DFT results

With r2SCAN+rVV10, we obtain for one Ar atom in vitreous CaMgSi2O6 (at one cell's bottleneck, in a ring of 1 Ca, 2 Mg, 3 Si and 6 O atoms, centred 1.53 Å from the nearest atom of the undisturbed glass, closest contact Ar to O 2.50 Å, at the transition state) (remark: a learned potential made the glass; bonds of the glass change) an ω_harm of the guest (highest mode, fixed host) of 310 1/cm and a 2nd highest harmonic vibrational wavenumber of the guest in the rigid glass of 180 1/cm.
With HSE06 on r2SCAN+rVV10 geometries, we obtain for monoclinic (P21/c) HfO2 with Sc on 3.12% of the cation sites and H on 1.56% of the anion sites (stress-free, one quasi-random Hf31ScO63H cell) (remark: not checked against measurements) a HOMO energy relative to the polar Pca2_1 phase, anion-aligned of 0.01 eV and a CBM position referenced to the CBM of the polar Pca21 phase, using anion alignment of -0.22 eV.
With HSE06 on r2SCAN geometries, we obtain for c-BN:C (F-43m) with C_N on 6.25% of N sites, 5.3×10²¹ cm⁻³ (periodic charge-neutral doping, pristine r2SCAN lattice constants, SOC not included) (remark: not checked against measurements) a VBM position above EF in the charged, jellium-compensated undoped cell with the same hole count of 0.564 eV.
Calculations on the aqueous reaction HCl + Ti(OH)(OSiH3)3 → SiH3(OH) + TiCl(OH)(OSiH3)2 (undissociated molecules at 1 mol/L in pure water, no explicit solvent) with ωB97M-V/C-PCM//B3LYP-D4 (remark: checked against only a few measurements) yield a ΔG_rxn at 25 °C of -11.9 kJ mol⁻¹.
With rev-vdW-DF2//r2SCAN+rVV10, we obtain for the etch step HBr(g) → Br (on 2 Zn) + H (on 1 O), with the surface's O-Zn formed, and F-Zn and O-Zn parted (HBr splitting its H-Br bond, starting over Zn and O) on fluorinated ZnO(10-10) (wurtzite) with an F coverage of 11.9 nm⁻² (1.34 nm² slab model) (remark: not checked against measurements; the surface is metastable, as it has a lower form) an adsorption energy ΔE_ads of the unreacted species (more negative = more strongly bound) of -0.27 eV and a product energy relative to the separated reactants of -1.08 eV.
Calculations on a C atom (in CH3In; bonded to 3 H and In) of reacted InMe3 (split into CH3In (on Ge and Si), CH3 (on Ge) and CH3 (on Si)) on (100)-oriented Si0.5Ge0.5 with a bare surface (tilted dimers, p(2×2) superstructure) (at a coverage of 0.82/nm²) with r2SCAN ΔSCF on r2SCAN+rVV10 geometries (remark: its lab check passed, but had no case like this; one random arrangement of the alloy; other products may be lower) yield a binding energy Eb of the carbon 1s level with respect to the vacuum level of the surface without adsorbates (calibrated to one measured line) of 288.48 eV.
Calculations on C54-type TiSi2(001), clean and reconstructed, after N adsorption at 5.1 nm⁻² (A = 1.57 nm² per surface cell) with r2SCAN+rVV10 (remark: a rebuilt layer, which a real surface needn't reach) yield a number of severed backbonds in the slab cell of 18.
Calculations on Ce substituting for Zr at the 180° domain wall on (010) in ferroelectric orthorhombic (Pca2_1) ZrO2 (Pbca-like wall, tetragonal mode reversed, polar layers in registry, charge state 0, defect at (0, 0, 0) in the nonpolar parent cell, one defect per 54 Å² of wall, wall motion with O passing through the cation plane) with HSE06 on r2SCAN+rVV10 geometries (remark: not checked against measurements) yield an energy barrier for the DW to step through the point defect, easy direction of motion of 0.847 eV, a migration barrier for the domain-wall step through the defect, harder direction of 0.883 eV, an Ea for domain-wall motion past the defect (overall, easy direction) of 0.870 eV, an overall barrier to wall passage through the defect, higher-barrier direction of 0.883 eV and an Eb of the pristine domain wall (same wall area) of 0.768 eV.
With rev-vdW-DF2, we obtain for the band of the O-H stretch of hydrogen-bonded OH bonded to Si (one mode per cell) at the reacting site after the step O-Hf(C5H5)(OH)2* + H2O → O-Hf(OH)3* + CpH (earlier: HfCp(NMe2)3 binds at O-H and loses NMe2 as HNMe2, then H2O replaces the grafted group's NMe2 with OH, releasing HNMe2 (twice)) on α-cristobalite SiO2(101) slab bearing 4.9 single silanols (≡Si-OH) per square nanometer of surface (A_cell = 1.6 nm²) (remark: the product may have lower forms) a bond length averaged over the stretching bonds of 1.007 angstrom.
Calculations on an O atom (bonded to 2 In, 1 Ga and 1 Zn at 1.87 to 2.36 Å) in amorphous In-Ga-Zn oxide (In:Ga:Zn = 2:1:3) (defect-free, quenched sample 4) with HSE06 on r2SCAN geometries (remark: such values missed their lab check; a learned potential made the glass) yield a ¹⁷O quadrupolar coupling constant C_Q of 3.18 MHz.
Calculations on an O atom (bonded to 1 In and 3 Zn; 3.38 Å from the defect) at an O vacancy holding one H (charge -1; as H on metal; the missing O was bonded to 1 In and 3 Zn; nearest metals In at 1.5 Å, Zn at 1.8 Å, Zn at 1.9 Å, Zn at 2.2 Å and In at 3.3 Å) in amorphous In-Zn oxide (In:Zn = 1:3) with HSE06 on r2SCAN geometries (remark: such values missed their lab check; a learned potential made the glass; it may ionize in a larger cell; metals trap two of the electrons, and in HSE06 such forms are almost never as stable as charge +1; the sign means little, as η is near 1) yield a ¹⁷O quadrupolar coupling constant C_Q of 2.86 MHz.
Calculations on Si on Al's site next to Zr on Al's site in wurtzite AlN (P63mc) (charge +1, spin 1/2, about C1 symmetry, nucleus: Zr with 5 N at 2.03 to 2.73 Å, part of the defect and with the most spin) with r2SCAN on HSE06 geometries (remark: not checked against measurements) yield a CQ(⁹¹Zr) of -20.4 MHz.
Calculations on the reaction Ir(C2H4)2(Cp)* → Ir(cyclo[CCHCHCHCH])(C2H4)2* + H* on Ir(111) precovered with 5.6 NH per nm² (lateral cell area: 1.61 nm²) with harmonic transition-state theory on rev-vdW-DF2 (remark: this method missed its lab check on clean surfaces' barriers; counts from the reactant's rearranged layer; the search may have missed a lower arrangement of the layer; may be too fast, as any rise to the separated fragments isn't counted) yield a base-10 logarithm of the reaction probability per incident gas molecule at 300 °C, if not blocked by the layer of -2.3.
With RPBE on r2SCAN+rVV10 geometries, we obtain for FE Hf0.5Zr0.5O2(111) (Pca2_1) between (111)-oriented platinum plates with no voltage across them (6 cation planes thick, ordered alloy, fcc Pt strained to fit the film, abrupt single-domain model, polarization counted from cubic fluorite, with W in place of all the outermost cations and 1 O added for each outermost cation at its top interface, polarized toward the top interface) (remark: the same calculation in HSE06 missed its lab check; an electrode reconstructed; the film became distorted at an interface) an electron barrier Φe at the interface with negative bound polarization charge of 2.08 eV, an electron SBH at the interface on the head side of the polarization vector of 1.68 eV, a hole SBH at the interface on the tail side of the polarization vector of 2.13 eV and a hole Schottky barrier height with polarization pointing toward the interface of 2.53 eV.
With r2SCAN+rVV10, we obtain for a single Co atom adsorbed on a pseudomorphic W bilayer on Mo(110) (remark: not checked against measurements; functionals disagree on its spin; the added element's arrangement is assumed) a lowest hopping diffusion barrier of 0.555 eV.
With transition-state theory on r2SCAN+rVV10, we obtain for one N2 molecule in vitreous MgAl2O4 (remark: not checked against measurements; a learned potential made the glass; uncertain by an order of magnitude or more; a real film may be far more permeable; in some cells a lower path may be missing, or what the saddle joins is unconfirmed, or the top is approximate, as no saddle converged, or the gas is partly an ion, which semilocal DFT favours) a base-10 logarithm of the dilute-gas permeability P in mol/(m s Pa) at 25 °C, median across 5 cells of -80.2, a base-10 logarithm of the dilute-gas permeability P in mol/(m s Pa) at 200 °C, median across 5 cells of -56.2 and a base-10 logarithm of the dilute-gas permeability P in mol/(m s Pa) at 400 °C, median across 5 cells of -43.9.